DFT results

Task: estimate the r2SCAN+rVV10//rev-vdW-DF2 result for conversion of adsorbed Mo((CH3)3CN)2(N(CH3)2)2 into Mo((CH3)3CN)2(CH3NCH2)(N(CH3)2) and an H atom, both adsorbed, on molybdenum (110) precovered by 24.0 B atoms per square nanometre (supercell area of 1.75 nm²) (remark: this method puts whole depositions too far uphill; the search may have missed a lower arrangement of the layer; the products may have a lower form, or attract).
Answer: energy of reaction with all species adsorbed separately 0.01 eV

Q: What does rev-vdW-DF2 give for breakdown of SiBrCH3 already adsorbed on tungsten (110) into CH3* and SiBr* (remark: not checked against measurements)?
A: The energy of reaction with all species adsorbed separately is -3.31 eV.

Task: estimate the rev-vdW-DF2 result for the reaction CHCCCC* → CHCCC* + C* on Al/Ru-terminated RuAl(110) (remark: not checked against measurements).
Answer: energy of reaction with all species adsorbed separately -0.39 eV

Q: What does HSE06-D3(BJ)//r2SCAN+rVV10 give for the etch step Cl(g) → Cl (on its neighbour Si), with none of the surface's bonds parted (the first reaction of Cl• near the Si-Si back bond of (*Si)2SiF2; once the site has reacted with 1 F2) on silicon (100)-(2×1) with a single fluorine on each dimer atom (1.18 nm² supercell) (remark: not checked against measurements; the path was followed in a higher electronic state; without the halogen atom's spin-orbit coupling)?
A: The ΔE_rxn (separated reactants → product) is -1.32 eV.